Simulation summary

Crystal & Symmetry & Case & Functional & Remark & Result \\
\hline
IrCoNiSi6 & Imm2 & (100) surface, 7.6 Å film & DFT-PBEsol & - & mean density of states in a window of roughly ±0.2 eV centred on E_F 0.438 states/eV per atom \\
PtSTe & Cm & P atom occupying a Te lattice site (P_Te) (site 2 of 3), 1/12 substitution & DFT-PBEsol & - & a-axis lattice constant 10.32 Å; lattice parameter b 7.561 Å; cell length c 8.255 Å; average distance from the impurity site to the 3 nearest atoms 2.388 Å; per-atom volume change ΔV/V_0 -1.545 % \\
ordered TiSnS2Te0.5Se1.5 & - & 2D sheet & MACE-MPA-0 (machine-learned potential) & - & enthalpy of mixing from the two-dimensional end members TiSnS2Se2 and TiSnS2Te2 of the same structure type 5.382 meV atom⁻¹ \\
LiPdGa2 & Fm-3m & Cu substituting for Pd, 1 in 8 & DFT-r2SCAN & doubtful: the k-mesh, or the interpolation on it, may be too coarse & mean density of states in a window of roughly ±0.4 eV centred on E_F 0.224 states/eV per atom \\
ordered LiTa0.5Nb0.5O3 & R-3 & - & WC & - & harmonic average of the effective mass of holes over crystal directions 1.821 m_e \\
GeSe2 (germanium diselenide) & I-42d & (110) facet, 12.9 Å thick & r2SCAN+D3(BJ) & doubtful: it includes the strain energy of another functional's geometry & surface energy per unit area 0.58 J/m^2 \\
Sn3STe2 & P-3m1 & - & DFT-PBE & - & a-axis lattice constant 4.388 Å; cell length c 10.78 Å \\
L10 PtZn & P4/mmm & (110) surface, 12.2 Å film & DFT-PBE & - & average distance from each atom to its closest neighbor 2.669 Å; separation of the film's two opposite outermost atomic planes 10.36 Å; closest atom–atom distance 2.621 Å \\